DFT-r2SCAN predicts that Ra substituting for La in a sheet of LaTlI (1 in 8) has an a-axis lattice constant of 4.795 Å, a thickness between the outermost atoms of 8.371 Å and an areal strain based on area per atom of 2.406 %.